Simulation summary

HSE06 with spin-orbit coupling run on MgSb2Te4 in R-3m finished: excess of the least direct gap over the band gap by HSE06 with spin-orbit coupling = 0.00 eV, narrowing of HSE06's band gap by spin-orbit coupling = 0.31 eV
r²SCAN run on Na2ZnGeO4 in Pc finished: density = 3.89 g/cm³, energy above competing phases = -20 meV/atom, cohesive energy = 4.23 eV/atom
r²SCAN run on Y5CuS4 in C2/m finished: net moment = 0.00 μB per atom
r²SCAN run on Ca3Rh4Sn4 in I-43m, (611) surface finished: surface energy = 1.17 J/m²